Compound & Space group & System & Method & Remark & Result \\
\hline
YSc2InN4 & P4mm & +1.5% biaxial strain in the (001) plane & PBEsol on HSE06 bands with spin–orbit coupling & doubtful & directionally averaged electron mobility at room temperature 167.3 cm2/V·s; mean electron mobility in the plane of strain at room temperature 250.7 cm2/V·s; electron mobility perpendicular to the strained plane at room temperature 0.524 cm2/V·s \\
hexagonal LiBC & #187 & - & mBEEF & - & calculated bandgap energy 0.00 eV \\